Simulation summary

When orthorhombic ordered Cd₀.₃₇₅Zn₀.₆₂₅ in Pmm2, orthorhombic (at a pressure of 6 GPa) is calculated with DFT (LDA) (remark: doubtful: it relaxed to a cell whose proportions differ from the given one's by over 8%), the mean density of states in a window of roughly ±0.2 eV centred on E_F is 0.218 states/eV per atom. We ran DFT-PBE on orthorhombic MoCrN₂ in Pmm2, orthorhombic (-1.5% biaxial strain parallel to (001), zero out-of-plane strain) and found that its mean density of states in a window of roughly ±0.2 eV centred on E_F is 0.620 states/eV per atom, its mean Fermi speed is 3.493 10⁵ m/s, its E_strain is 12.31 meV atom⁻¹ and its direction-averaged in-plane stress σ_ip (positive for tension) is -14.55 GPa.